Relaxed structures from a DFT study of these cases:
- N on O's site with added F near the interface of amorphous HfO2 on amorphous In2O3
- N on O's site near the interface of amorphous HfO2 on amorphous In2O3

They can include metastable forms and reference structures, such as a clean host or a free molecule. Learned potentials proposed many of the starting structures, and made any amorphous part.

A periodic cell (FHf40In52NO157, charge +2), relaxed in r2SCAN:
251
Lattice="11 0 0 0 11 0 0 0 26.2338" pbc="T T T"
O 10.892 9.488 0.01
Hf 7.731 8.132 0.225
Hf 5.567 5.485 0.321
O 9.534 7.156 0.286
O 5.837 9.463 0.258
O 10.984 4.577 0.423
O 3.881 6.454 0.53
In 9.835 0.226 0.632
O 1.069 0.834 0.557
In 1.798 5.703 0.621
O 7.733 0.87 0.741
O 2.725 3.686 0.985
O 2.797 9.685 1.104
In 5.729 0.344 1.384
In 0.771 2.9 1.389
In 4.309 8.295 1.413
O 3.787 1.28 1.581
O 6.505 7.186 1.64
O 8.671 9.353 1.664
O 9.913 1.99 1.871
In 10.732 8.343 1.901
In 7.933 2.856 2.033
O 5.58 4.609 2.094
O 1.529 7.286 2.095
In 2.131 0.159 2.436
O 6.101 2.022 2.631
In 4.187 3.077 2.686
O 1.026 4.788 2.887
O 8.227 4.684 3.116
O 0.201 10.206 3.071
O 5.623 10.163 3.215
O 1.383 1.968 3.278
In 7.486 9.176 3.322
In 6.454 5.959 3.444
O 4.271 7.491 3.396
In 10.151 5.349 3.587
O 10.014 7.462 3.726
In 2.366 6.457 3.801
In 10.307 1.426 3.893
O 8.267 1.954 4.065
O 3.505 4.525 4.171
In 6.345 0.945 4.54
O 7.143 7.582 4.506
O 2.697 10.558 4.469
O 4.343 2.009 4.628
In 1.577 3.62 4.645
O 10.432 3.435 4.744
In 4.248 9.053 4.834
O 7.89 10.408 4.939
In 0.815 9.607 5.035
O 2.248 8.058 5.304
In 8.28 3.617 5.398
O 6.387 5.03 5.396
O 1.29 5.598 5.575
In 8.952 7.536 5.626
O 10.729 0.48 5.683
O 9.226 5.507 5.673
In 4.787 3.721 5.804
In 3.207 0.884 6.086
O 5.122 10.703 6.133
O 6.694 2.422 6.162
O 1.842 2.585 6.438
O 10.373 8.895 6.465
O 4.626 7.919 6.629
In 9.004 10.578 6.635
In 10.763 4.934 6.985
In 2.62 6.731 7.009
In 6.022 6.352 7.08
O 7.576 7.899 7.184
O 4.186 5.196 7.265
O 9.66 3.107 7.433
In 0.33 1.594 7.514
O 4.218 2.324 7.451
O 1.904 10.893 7.531
In 6.031 1.366 7.8
In 5.764 9.337 7.824
O 7.439 10.784 8.066
O 1.55 5.021 8.151
O 10.12 6.496 8.274
O 10.151 0.076 8.38
In 2.946 3.591 8.496
In 0.332 9.206 8.518
O 7.285 5.192 8.569
O 1.745 7.69 8.651
In 8.296 7.147 9.042
O 4.765 10.935 8.964
O 5.91 7.681 9.128
O 1.494 2.158 9.349
In 8.669 3.504 9.301
In 2.703 0.335 9.479
O 6.642 2.447 9.513
In 0.674 6.06 9.725
O 9.525 8.833 9.731
O 10.387 4.394 10.039
In 8.7 10.831 9.977
In 5.985 4.587 10.103
O 4.027 4.098 10.187
O 1.289 10.051 10.291
O 9.303 1.842 10.617
In 5.666 0.897 10.754
O 6.764 10.089 10.853
In 0.334 2.877 11.074
O 3.679 1.129 11.171
O 7.867 7.165 11.179
In 5.938 8.1 11.15
O 7.696 4.298 11.315
O 0.338 7.197 11.449
O 1.635 4.871 11.509
O 5.507 5.98 11.697
O 3.732 8.057 11.706
In 9.503 8.242 11.868
In 1.518 8.874 11.903
In 3.622 5.055 12.067
O 9.045 10.323 12.074
In 8.282 2.646 12.4
O 6.663 1.315 12.507
O 0.996 1.74 12.758
O 10.192 3.723 12.863
In 7.543 5.771 12.86
N 3.345 8.086 12.908
In 3.105 1.888 12.969
In 0.159 5.555 12.97
F 2.511 10.4 13.045
O 4.429 3.49 13.216
O 5.899 8.775 13.189
In 7.17 10.409 13.211
O 0.042 8.975 13.373
O 9.361 6.769 13.456
In 10.242 10.873 13.664
O 9.229 1.649 14.01
O 3.857 6.001 14.085
O 7.243 3.726 14.204
O 1.519 4.101 14.261
Hf 0.169 2.704 14.553
O 6.387 6.248 14.598
Hf 4.841 7.932 14.738
O 8.803 9.454 14.666
O 3.57 1.192 14.827
O 0.687 6.463 14.806
Hf 5.325 4.302 14.873
O 6.929 0.411 15.158
O 0.467 0.595 15.164
Hf 10.433 8.021 15.193
In 2.272 10.56 15.166
Hf 2.369 5.538 15.54
Hf 7.985 2.277 15.614
O 1.294 8.797 15.648
O 4.155 9.74 15.613
O 9.711 3.646 15.666
O 6.441 8.503 15.863
O 3.582 3.923 15.976
Hf 5.021 0.654 16.177
O 5.931 2.635 16.226
O 9.176 6.504 16.263
O 3.413 7.223 16.302
Hf 8.078 10.08 16.525
O 9.148 0.853 16.577
O 0.932 2.464 16.6
Hf 7.199 6.835 16.59
O 5.764 5.327 16.761
O 10.064 9.328 16.893
Hf 9.427 4.715 17.321
Hf 0.108 0.802 17.409
O 1.729 5.072 17.396
Hf 2.208 8.397 17.421
O 8.074 3.216 17.5
O 6.255 10.694 17.509
O 3.743 1.118 17.646
O 1.639 10.427 17.647
Hf 2.593 3.132 17.662
O 7.889 8.35 17.848
Hf 6.288 3.969 18.069
O 0.597 7.436 18.097
O 7.701 5.589 18.319
O 4.435 3.414 18.56
O 10.63 4.423 18.812
O 8.506 10.39 18.8
O 1.52 1.63 18.941
Hf 9.905 8.609 18.853
O 10.096 1.565 19.037
O 3.143 9.047 19.132
Hf 6.595 9.643 19.157
O 5.847 7.798 19.323
Hf 2.973 0.133 19.356
Hf 1.212 5.798 19.411
O 3.121 6.349 19.508
O 2.163 3.875 19.636
O 9.055 7.199 19.952
O 4.967 10.601 19.978
O 6.137 4.455 20.123
Hf 0.265 2.899 20.153
O 10.547 9.911 20.221
Hf 7.149 6.391 20.281
Hf 8.959 0.593 20.432
Hf 4.128 3.608 20.544
Hf 4.037 7.703 20.494
O 7.215 1.776 20.584
O 0.509 7.412 20.627
O 3.714 1.649 20.761
O 7.239 10.21 21.056
O 0.315 4.882 21.189
O 1.958 10.722 21.199
O 9.605 2.459 21.35
O 8.462 5.1 21.292
O 5.47 6.698 21.512
Hf 5.663 0.729 21.574
Hf 0.874 9.08 21.738
Hf 7.469 3.464 21.843
Hf 9.921 6.503 21.861
O 1.124 2.437 21.987
O 3.23 4.7 21.958
O 7.811 7.553 22.027
O 2.792 8.05 22.032
O 5.394 2.806 22.17
O 9.355 0.094 22.369
O 10.028 8.501 22.635
O 4.268 10.897 22.738
Hf 2.493 1.03 22.822
Hf 8.077 9.535 22.897
Hf 1.352 4.413 23.028
O 6.465 4.787 23.158
O 0.685 6.437 23.191
Hf 10.252 1.752 23.298
Hf 6.479 6.803 23.411
O 6.801 0.314 23.489
O 8.237 2.775 23.527
Hf 4.454 4.382 23.616
O 6.179 8.832 23.639
O 0.834 0.561 23.82
O 3.007 2.804 23.801
O 1.169 9.009 23.824
O 9.254 6.254 23.911
O 10.791 3.619 24.011
O 4.572 6.421 23.987
Hf 2.629 7.286 24.014
O 2.527 5.203 24.495
Hf 5.036 10.282 24.551
Hf 10.488 7.852 24.7
O 8.6 8.994 24.804
O 3.154 0.424 24.866
O 3.532 8.899 24.913
O 9.366 1.084 25.012
Hf 7.445 1.758 25.107
In 9.421 4.708 25.318
O 6.912 6.54 25.424
O 5.005 3.869 25.503
O 5.501 1.115 25.57
O 1.285 7.334 25.61
Hf 1.792 10.088 25.552
In 3.557 2.24 25.87
O 7.857 3.578 26.187

A periodic cell (FHf40In52NO157, charge +3, net moment 1 μB), relaxed in r2SCAN:
251
Lattice="11 0 0 0 11 0 0 0 26.2338" pbc="T T T"
O 10.866 9.46 0.013
Hf 7.709 8.115 0.214
Hf 5.566 5.458 0.336
O 9.516 7.15 0.311
O 5.832 9.462 0.259
O 10.968 4.534 0.44
O 1.058 0.772 0.549
In 1.83 5.608 0.504
In 9.784 0.182 0.626
O 3.872 6.419 0.566
O 7.713 0.858 0.729
O 2.699 3.628 0.977
O 2.702 9.555 1.179
In 0.741 2.793 1.256
In 5.741 0.33 1.393
In 4.354 8.282 1.397
O 3.784 1.23 1.583
O 6.468 7.189 1.648
O 8.624 9.353 1.676
O 9.883 1.95 1.856
In 10.643 8.36 1.903
In 7.922 2.873 2.034
O 5.574 4.584 2.112
O 1.463 7.202 2.086
In 2.119 0.148 2.444
O 6.104 2.004 2.642
In 4.181 3.042 2.689
O 1.067 5.074 2.852
O 8.246 4.754 2.976
O 0.184 10.209 3.046
O 1.382 2.042 3.201
O 5.602 10.162 3.239
In 6.496 5.932 3.447
O 4.245 7.532 3.401
In 7.461 9.175 3.358
In 10.114 5.402 3.572
O 10.038 7.518 3.767
In 10.303 1.475 3.879
In 2.443 6.478 3.865
O 8.261 2.034 4.103
O 3.503 4.506 4.156
O 7.173 7.557 4.514
O 2.648 10.592 4.488
In 6.336 0.968 4.573
O 4.345 1.999 4.648
O 10.469 3.502 4.623
In 1.582 3.656 4.618
In 4.217 9.092 4.845
In 0.758 9.609 5.016
O 7.854 10.446 4.953
O 2.221 8.091 5.304
O 6.408 4.993 5.405
In 8.281 3.604 5.509
O 9.227 5.504 5.64
O 1.31 5.61 5.578
O 10.704 0.514 5.661
In 8.95 7.535 5.698
In 4.787 3.703 5.821
In 3.177 0.894 6.12
O 6.681 2.38 6.242
O 5.073 10.697 6.182
O 1.82 2.591 6.389
O 10.341 8.944 6.473
O 4.596 7.904 6.616
In 8.972 10.619 6.645
In 10.767 4.975 6.981
In 2.621 6.771 7.029
In 5.999 6.33 7.117
O 4.163 5.194 7.221
O 7.528 7.898 7.202
O 9.626 3.145 7.364
In 0.333 1.628 7.502
O 4.177 2.327 7.496
O 1.883 10.927 7.595
In 5.716 9.328 7.83
In 5.976 1.365 7.903
O 1.551 5.068 8.138
O 7.403 10.774 8.125
O 10.056 6.536 8.221
O 10.124 0.143 8.358
In 2.971 3.665 8.541
In 0.335 9.297 8.534
O 7.241 5.182 8.604
O 1.714 7.752 8.642
In 8.24 7.174 9.088
O 5.863 7.675 9.117
O 4.746 10.901 9.077
O 1.493 2.224 9.323
In 8.642 3.527 9.277
In 2.668 0.393 9.562
O 6.597 2.412 9.614
In 0.634 6.114 9.675
O 9.509 8.871 9.682
O 10.375 4.434 9.935
In 8.683 10.859 9.957
O 3.986 4.394 10.167
In 5.988 4.511 10.208
O 1.238 10.101 10.382
O 9.329 1.874 10.563
In 5.611 0.794 10.904
In 0.361 2.992 11.017
In 5.683 8.011 11.138
O 6.725 9.973 11.108
O 3.645 1.305 11.201
O 7.821 7.301 11.211
O 7.785 4.333 11.285
O 0.344 7.194 11.401
O 1.615 4.844 11.524
O 3.561 7.645 11.706
In 1.819 8.671 11.747
O 5.654 5.963 11.791
In 9.56 8.278 11.819
In 3.587 5.468 12.026
O 9.196 10.399 12
In 8.343 2.676 12.372
O 6.75 1.346 12.514
O 0.997 1.763 12.664
O 10.215 3.72 12.843
In 7.585 5.819 12.843
In 0.154 5.565 12.939
In 3.095 2.165 12.999
O 4.71 10.121 12.966
F 2.216 10.351 13.039
In 10.815 0.044 13.094
O 4.415 3.723 13.127
O 0.072 8.964 13.275
In 7.478 10.526 13.256
O 9.403 6.777 13.417
N 5.374 9.159 13.354
O 9.257 1.561 13.943
O 7.244 3.801 14.185
O 1.549 3.999 14.26
O 3.873 6.051 14.254
Hf 0.114 2.671 14.57
O 6.429 6.392 14.577
O 3.633 1.166 14.725
O 0.725 6.47 14.74
O 8.648 9.275 14.7
Hf 5.309 4.389 14.823
O 0.446 0.583 15.052
Hf 4.694 7.858 15.11
Hf 10.455 8.091 15.087
O 6.939 0.418 15.152
In 2.262 10.617 15.164
Hf 7.976 2.305 15.543
Hf 2.323 5.471 15.544
O 9.705 3.655 15.63
O 1.319 8.796 15.606
O 4.016 9.718 15.824
O 3.585 3.895 15.97
O 6.243 8.455 16.094
Hf 5.018 0.702 16.176
O 5.926 2.654 16.186
O 9.275 6.509 16.252
Hf 7.289 6.839 16.538
O 3.355 7.151 16.485
Hf 8.12 10.143 16.514
O 9.136 0.913 16.566
O 0.907 2.419 16.59
O 5.777 5.389 16.712
O 10.123 9.453 16.876
Hf 9.456 4.719 17.308
Hf 0.06 0.771 17.399
O 8.059 3.251 17.44
O 1.668 5.03 17.394
Hf 2.157 8.462 17.433
O 6.28 10.752 17.491
O 3.726 1.155 17.626
O 1.641 10.465 17.645
Hf 2.58 3.103 17.664
O 7.954 8.374 17.798
Hf 6.276 4.005 18.014
O 0.59 7.454 18.128
O 7.717 5.617 18.271
O 4.426 3.453 18.539
O 10.608 4.415 18.841
Hf 9.895 8.62 18.817
O 8.504 10.405 18.798
O 1.509 1.627 18.946
O 10.09 1.552 19.04
Hf 6.591 9.662 19.123
O 3.107 9.04 19.168
O 5.865 7.815 19.335
Hf 2.96 0.14 19.358
Hf 1.212 5.788 19.419
O 2.154 3.861 19.64
O 3.135 6.292 19.565
O 9.068 7.207 19.945
O 4.966 10.624 19.939
O 6.158 4.46 20.085
Hf 0.26 2.888 20.152
O 10.546 9.889 20.216
Hf 7.161 6.395 20.259
Hf 8.95 0.587 20.437
Hf 4.127 3.635 20.525
Hf 4.042 7.687 20.494
O 7.216 1.771 20.593
O 3.722 1.665 20.739
O 0.533 7.384 20.665
O 7.223 10.201 21.044
O 0.315 4.87 21.205
O 1.957 10.726 21.2
O 8.461 5.103 21.29
O 9.602 2.45 21.354
Hf 5.646 0.737 21.547
O 5.479 6.669 21.506
Hf 0.871 9.073 21.731
Hf 7.473 3.463 21.836
Hf 9.924 6.499 21.858
O 1.116 2.425 21.999
O 3.22 4.679 21.982
O 7.813 7.546 22.028
O 2.809 8.049 22.043
O 5.393 2.818 22.154
O 9.347 0.079 22.371
O 10.032 8.491 22.644
O 4.265 10.903 22.735
Hf 2.477 1.016 22.83
Hf 8.065 9.523 22.888
Hf 1.344 4.397 23.03
O 6.472 4.768 23.178
O 0.68 6.418 23.218
Hf 10.248 1.736 23.294
Hf 6.473 6.786 23.4
O 6.795 0.299 23.492
O 8.239 2.768 23.524
Hf 4.464 4.354 23.613
O 6.168 8.814 23.64
O 0.823 0.539 23.822
O 3.017 2.776 23.815
O 1.172 8.987 23.83
O 9.249 6.239 23.924
O 10.798 3.594 24.034
O 4.561 6.396 23.978
Hf 2.633 7.275 24.005
O 2.511 5.184 24.527
Hf 5.031 10.274 24.536
Hf 10.482 7.829 24.7
O 8.588 8.975 24.804
O 3.141 0.375 24.889
O 3.537 8.867 24.944
O 9.361 1.079 25.017
Hf 7.436 1.742 25.092
In 9.402 4.673 25.309
O 6.891 6.528 25.43
O 4.992 3.855 25.514
O 5.491 1.101 25.567
O 1.288 7.329 25.631
Hf 1.786 10.029 25.567
In 3.577 2.202 25.863
O 7.833 3.565 26.181

A periodic cell (FHf40In52NO157, charge +3, net moment 1 μB), relaxed in r2SCAN:
251
Lattice="11 0 0 0 11 0 0 0 26.2338" pbc="T T T"
O 10.871 9.458 0.009
Hf 7.715 8.115 0.197
Hf 5.572 5.451 0.32
O 9.519 7.151 0.311
O 5.836 9.462 0.265
O 10.965 4.528 0.434
In 1.834 5.593 0.47
In 9.786 0.181 0.628
O 1.05 0.767 0.56
O 3.878 6.408 0.575
O 7.711 0.864 0.735
O 2.692 3.62 0.982
O 2.699 9.541 1.185
In 0.732 2.789 1.265
In 5.731 0.333 1.388
In 4.356 8.277 1.39
O 3.771 1.224 1.582
O 6.476 7.191 1.648
O 8.623 9.356 1.665
O 9.876 1.949 1.876
In 10.639 8.345 1.889
In 7.912 2.865 2.042
O 5.585 4.573 2.098
O 1.442 7.154 2.079
In 2.108 0.132 2.449
O 6.094 1.996 2.652
In 4.179 3.037 2.678
O 1.044 5.032 2.868
O 0.185 10.168 3.049
O 8.219 4.713 3.094
O 1.355 2.019 3.214
O 5.573 10.163 3.236
In 7.429 9.176 3.319
In 6.442 5.94 3.446
O 4.251 7.518 3.404
In 10.113 5.387 3.602
O 9.999 7.497 3.746
In 2.442 6.461 3.848
In 10.284 1.467 3.903
O 8.248 2.011 4.116
O 3.501 4.51 4.141
O 7.104 7.579 4.504
O 2.629 10.572 4.496
In 6.313 0.956 4.577
O 4.309 2.003 4.642
In 1.588 3.634 4.607
O 10.46 3.496 4.682
In 4.215 9.085 4.855
O 7.832 10.414 4.942
In 0.738 9.578 5.025
O 2.216 8.067 5.291
O 6.388 5.015 5.412
In 8.238 3.635 5.468
O 1.304 5.589 5.577
In 8.884 7.54 5.631
O 10.662 0.456 5.663
O 9.243 5.521 5.708
In 4.771 3.708 5.816
In 3.14 0.889 6.115
O 6.644 2.4 6.224
O 5.043 10.706 6.188
O 1.761 2.57 6.385
O 10.319 8.872 6.495
O 4.578 7.925 6.657
In 8.925 10.556 6.655
In 10.793 4.865 6.959
In 2.604 6.749 7.01
In 5.979 6.338 7.138
O 4.143 5.202 7.208
O 7.56 7.843 7.224
O 9.583 3.113 7.379
In 0.269 1.593 7.492
O 4.142 2.333 7.475
O 1.828 10.928 7.59
In 5.942 1.363 7.874
In 5.638 9.345 7.913
O 1.541 5.021 8.131
O 7.341 10.756 8.098
O 10.045 0.124 8.372
O 9.996 6.226 8.487
In 0.317 9.326 8.54
In 2.96 3.629 8.569
O 7.208 5.186 8.615
O 1.603 7.693 8.586
O 4.655 10.959 9.055
In 8.144 7.181 9.164
O 5.877 7.692 9.175
O 1.398 2.234 9.313
In 8.581 3.501 9.275
In 2.614 0.436 9.569
O 6.559 2.43 9.584
O 9.497 8.83 9.672
In 0.806 6.034 9.769
O 10.322 4.465 9.915
In 8.58 10.81 9.983
O 3.972 4.452 10.134
In 5.974 4.54 10.228
O 1.243 10.084 10.333
O 9.293 1.867 10.581
In 5.528 0.902 10.883
O 6.618 10.068 10.938
In 0.291 2.898 11.047
O 3.566 1.521 11.136
In 5.632 8.05 11.24
O 7.786 4.309 11.285
O 7.818 7.333 11.259
O 0.334 7.151 11.42
O 1.599 4.777 11.49
O 3.506 7.522 11.485
In 1.804 8.623 11.684
O 5.681 5.947 11.804
In 9.577 8.275 11.845
In 3.609 5.455 12.033
O 9.027 10.341 12.039
In 8.261 2.64 12.403
O 6.671 1.292 12.537
F 3.938 10.413 12.639
O 0.947 1.626 12.709
O 10.225 3.692 12.799
In 7.595 5.838 12.84
In 3.025 2.287 13.037
In 0.165 5.532 12.961
O 4.463 3.74 13.119
N 2.689 10.013 13.069
In 7.184 10.338 13.208
In 10.523 0.004 13.3
O 5.768 8.748 13.278
O 0.135 9.011 13.259
O 9.435 6.774 13.436
O 9.267 1.61 13.971
O 7.267 3.735 14.168
O 1.609 3.971 14.202
O 3.942 6.087 14.202
Hf 0.146 2.668 14.582
O 6.508 6.28 14.638
O 3.617 1.247 14.734
O 0.763 6.451 14.738
O 8.774 9.337 14.674
Hf 5.364 4.386 14.832
Hf 4.869 7.957 14.895
O 6.951 0.393 15.134
O 0.439 0.58 15.126
Hf 10.477 8.083 15.102
In 2.286 10.633 15.145
Hf 2.416 5.541 15.538
Hf 7.988 2.275 15.566
O 9.731 3.669 15.612
O 1.318 8.815 15.609
O 4.137 9.773 15.694
O 3.615 3.924 15.954
O 6.377 8.48 16.014
Hf 5.034 0.689 16.143
O 5.958 2.653 16.198
O 9.278 6.513 16.268
O 3.397 7.216 16.389
Hf 8.132 10.106 16.491
O 9.148 0.889 16.571
O 0.925 2.444 16.591
Hf 7.287 6.819 16.579
O 5.79 5.362 16.763
O 10.136 9.428 16.896
Hf 9.481 4.715 17.3
Hf 0.091 0.764 17.392
O 8.101 3.24 17.444
O 1.734 5.059 17.382
Hf 2.191 8.438 17.406
O 6.293 10.742 17.485
O 3.75 1.147 17.615
Hf 2.611 3.119 17.64
O 1.68 10.458 17.623
O 7.965 8.364 17.83
Hf 6.309 3.975 18.033
O 0.616 7.445 18.119
O 7.751 5.591 18.301
O 4.449 3.436 18.54
O 10.65 4.414 18.821
Hf 9.915 8.614 18.824
O 8.522 10.403 18.804
O 1.528 1.623 18.933
O 10.108 1.551 19.037
O 3.131 9.034 19.147
Hf 6.613 9.663 19.116
Hf 2.984 0.137 19.332
O 5.883 7.809 19.329
Hf 1.239 5.79 19.406
O 2.174 3.859 19.629
O 3.162 6.288 19.566
O 4.978 10.615 19.942
O 9.092 7.194 19.955
Hf 0.28 2.885 20.139
O 6.17 4.452 20.103
O 10.564 9.892 20.22
Hf 7.178 6.392 20.258
Hf 8.966 0.588 20.432
Hf 4.137 3.631 20.518
Hf 4.061 7.695 20.483
O 7.227 1.772 20.591
O 3.74 1.661 20.735
O 0.554 7.387 20.655
O 7.231 10.205 21.048
O 0.33 4.869 21.197
O 1.978 10.721 21.192
O 8.473 5.101 21.303
O 9.617 2.452 21.353
Hf 5.655 0.735 21.539
O 5.491 6.672 21.508
Hf 0.888 9.074 21.723
Hf 7.483 3.462 21.837
Hf 9.943 6.496 21.85
O 1.132 2.423 21.991
O 3.231 4.677 21.983
O 7.824 7.549 22.028
O 2.829 8.05 22.04
O 5.403 2.814 22.161
O 9.356 0.08 22.372
O 10.046 8.489 22.641
O 4.28 10.904 22.739
Hf 2.486 1.01 22.819
Hf 8.077 9.522 22.882
Hf 1.356 4.393 23.018
O 6.482 4.764 23.186
O 0.698 6.418 23.212
Hf 10.259 1.734 23.291
Hf 6.479 6.785 23.389
O 6.81 0.299 23.504
O 8.252 2.779 23.536
Hf 4.475 4.345 23.607
O 6.182 8.811 23.652
O 0.832 0.537 23.815
O 3.024 2.77 23.812
O 1.187 8.986 23.826
O 9.267 6.236 23.925
O 10.814 3.59 24.029
O 4.571 6.388 23.985
Hf 2.645 7.273 23.994
O 2.516 5.179 24.527
Hf 5.039 10.273 24.535
Hf 10.492 7.827 24.692
O 8.603 8.976 24.8
O 3.143 0.366 24.89
O 3.548 8.86 24.948
O 9.37 1.084 25.023
Hf 7.441 1.738 25.089
In 9.403 4.656 25.29
O 6.899 6.526 25.426
O 4.989 3.847 25.515
O 5.491 1.101 25.569
O 1.299 7.333 25.628
Hf 1.792 10.018 25.565
In 3.57 2.196 25.857
O 7.832 3.572 26.196

A periodic cell (FHf40In52NO157, charge +4), relaxed in r2SCAN:
251
Lattice="11 0 0 0 11 0 0 0 26.2338" pbc="T T T"
Hf 7.694 8.119 0.236
Hf 5.702 5.385 0.307
O 9.514 7.173 0.279
O 5.77 9.421 0.323
O 10.924 4.547 0.399
In 1.802 5.605 0.478
O 3.947 6.302 0.458
O 0.991 0.844 0.573
In 9.757 0.231 0.663
O 7.666 0.904 0.748
O 2.665 3.63 0.986
O 2.671 9.704 1.109
In 4.089 8.217 1.174
In 5.683 0.301 1.43
In 0.685 2.882 1.4
O 3.748 1.254 1.61
O 6.616 7.014 1.562
O 8.627 9.389 1.669
In 10.769 8.314 1.84
O 9.841 1.969 1.96
In 7.865 2.857 2.037
O 1.583 7.212 1.966
O 5.608 4.538 2.103
In 2.075 0.171 2.461
O 6.073 1.97 2.68
In 4.192 3.056 2.678
O 0.946 4.721 2.858
O 0.211 10.145 3.07
O 8.182 4.681 3.156
O 4.313 7.459 3.233
O 1.284 1.931 3.316
In 6.322 6.06 3.402
In 7.535 9.305 3.386
O 5.629 10.229 3.386
In 10.116 5.373 3.543
In 2.382 6.4 3.672
O 10.064 7.483 3.69
In 10.234 1.463 4.02
O 8.21 2.005 4.128
O 3.483 4.536 4.111
O 7.149 7.646 4.476
In 1.583 3.596 4.587
O 2.711 10.584 4.555
In 6.335 1.017 4.652
O 4.317 2.065 4.676
In 4.232 9.034 4.667
O 10.401 3.472 4.886
In 0.797 9.567 5.005
O 2.281 8.026 5.146
O 7.916 10.469 5.063
In 8.103 3.787 5.26
O 6.289 5.159 5.34
O 1.265 5.607 5.462
O 9.184 5.573 5.631
In 8.958 7.592 5.567
O 10.717 0.445 5.776
In 4.744 3.791 5.821
In 3.208 0.955 6.146
O 6.652 2.594 6.242
O 5.202 0.015 6.394
O 1.815 2.612 6.415
O 4.693 8.14 6.529
O 10.438 8.842 6.5
In 10.769 4.767 6.765
In 9.012 10.479 6.787
In 2.538 6.739 6.854
In 5.973 6.522 6.988
O 4.117 5.345 7.152
O 7.646 8.15 7.184
In 0.359 1.61 7.567
O 4.168 2.456 7.552
O 9.822 3.087 7.685
O 1.975 10.976 7.695
In 5.728 9.544 7.828
In 6.011 1.525 7.919
O 1.424 5.109 8.088
O 7.491 10.946 8.296
O 9.756 5.886 8.351
O 10.199 0.045 8.517
In 2.923 3.802 8.514
O 7.103 5.454 8.483
O 1.804 7.775 8.484
In 0.595 9.43 8.555
In 8.259 7.275 8.987
O 5.852 7.936 9.098
O 4.873 0.062 9.336
O 1.579 2.261 9.35
In 9.107 4.08 9.397
In 0.506 6.385 9.486
In 2.795 0.491 9.648
O 10.098 8.267 9.598
O 6.43 2.583 9.659
In 8.72 0.397 10.017
In 6.024 4.603 10.016
O 3.982 4.659 10.065
O 1.502 10.068 10.471
O 9.579 2.204 10.564
O 10.704 4.772 10.613
In 5.433 1.372 11.062
In 0.557 2.917 11.092
O 7.861 7.512 11.097
In 5.636 7.819 11.075
O 7.891 4.407 11.159
O 3.484 1.329 11.48
O 0.866 7.018 11.458
O 7.314 0.969 11.697
O 5.771 5.879 11.734
In 9.843 8.208 11.683
O 9.306 10.272 11.738
In 2.002 8.665 11.863
O 1.978 4.233 12.038
In 3.733 5.33 12.079
O 3.802 7.668 12.216
In 8.424 2.757 12.378
O 6.212 9.402 12.417
In 7.754 5.94 12.635
O 0.935 1.624 12.757
In 0.277 5.433 12.809
O 4.643 3.532 13.012
O 10.205 3.672 13.056
In 10.803 10.955 13.127
In 2.888 2.442 13.241
O 9.57 6.797 13.241
O 0.233 8.958 13.197
N 5.203 9.757 13.211
In 7.837 10.678 13.321
O 5.115 10.942 13.351
F 2.791 9.598 13.612
O 9.217 1.337 13.856
O 7.11 3.026 14.034
O 3.954 5.879 14.188
O 1.529 3.775 14.489
O 6.963 5.558 14.483
Hf 4.132 8.004 14.579
O 8.813 9.286 14.646
Hf 0.004 2.574 14.676
O 0.814 6.376 14.651
Hf 5.442 4.15 14.77
O 3.465 1.238 14.869
O 5.974 7.935 14.923
O 6.953 0.287 15.145
O 0.344 0.503 15.136
Hf 10.487 7.959 15.1
In 2.181 10.695 15.414
Hf 2.392 5.365 15.546
Hf 7.918 2.174 15.692
O 9.55 3.551 15.686
O 1.268 8.775 15.659
O 3.619 3.786 15.964
O 3.975 9.701 16.006
Hf 4.955 0.635 16.225
O 5.904 2.585 16.248
O 9.173 6.502 16.162
Hf 7.073 6.777 16.199
O 3.31 7.137 16.263
Hf 8.181 10.058 16.517
O 9.171 0.839 16.633
O 5.67 5.345 16.594
O 0.831 2.383 16.683
O 9.982 9.101 16.931
Hf 9.304 4.76 17.302
O 7.198 8.464 17.296
O 1.739 4.985 17.389
Hf 2.277 8.417 17.407
Hf 0.039 0.789 17.534
O 7.966 3.232 17.536
O 6.354 10.937 17.52
O 3.649 1.094 17.654
Hf 2.57 3.056 17.665
O 1.548 10.395 17.7
Hf 6.19 4.039 17.993
O 0.709 7.389 18.072
O 7.584 5.675 18.166
O 4.388 3.393 18.558
O 10.559 4.458 18.763
O 8.536 10.149 18.794
O 1.444 1.59 19.018
Hf 10.128 8.575 18.951
O 9.986 1.582 19.071
Hf 6.532 9.671 19.059
O 3.107 9.04 19.186
Hf 2.922 0.122 19.422
Hf 1.208 5.756 19.358
O 5.798 7.862 19.392
O 3.122 6.3 19.504
O 2.111 3.841 19.628
O 8.925 7.305 19.793
O 4.945 10.672 19.915
O 6.112 4.472 20.057
Hf 0.184 2.92 20.16
Hf 7.093 6.408 20.198
O 10.613 9.993 20.252
Hf 8.889 0.552 20.445
Hf 4.096 3.627 20.533
O 0.388 7.465 20.534
Hf 4.005 7.663 20.507
O 7.19 1.777 20.604
O 3.665 1.662 20.781
O 7.192 10.22 21.01
O 0.268 4.901 21.152
O 8.43 5.133 21.223
O 1.958 10.713 21.253
O 9.543 2.465 21.371
Hf 5.62 0.748 21.545
O 5.435 6.627 21.475
Hf 7.45 3.487 21.824
Hf 9.862 6.527 21.842
Hf 0.862 9.082 21.764
O 3.177 4.699 21.948
O 1.064 2.443 21.983
O 7.78 7.552 21.995
O 2.739 8.05 22.022
O 5.366 2.837 22.134
O 9.292 0.103 22.374
O 9.989 8.517 22.614
O 4.241 10.914 22.744
Hf 2.455 1.057 22.831
Hf 8.017 9.535 22.885
Hf 1.306 4.426 22.991
O 0.675 6.475 23.106
O 6.439 4.793 23.159
Hf 10.198 1.768 23.309
Hf 6.412 6.815 23.358
O 6.763 0.326 23.506
O 8.186 2.809 23.542
Hf 4.422 4.387 23.6
O 6.113 8.847 23.601
O 0.789 0.584 23.844
O 2.976 2.816 23.794
O 1.136 9.033 23.832
O 9.268 6.248 23.882
O 4.497 6.434 23.901
O 10.748 3.639 23.985
Hf 2.58 7.292 23.998
O 2.463 5.204 24.492
Hf 4.992 10.291 24.543
Hf 10.437 7.864 24.684
O 8.546 8.985 24.781
O 3.116 0.429 24.86
O 9.31 1.131 25.044
O 3.486 8.878 24.988
Hf 7.374 1.768 25.099
In 9.365 4.696 25.29
O 6.887 6.569 25.346
O 4.991 3.82 25.464
Hf 1.704 10.15 25.539
O 5.454 1.075 25.602
O 1.22 7.299 25.578
In 3.532 2.233 25.871
O 7.737 3.663 26.209
O 10.829 9.502 26.229
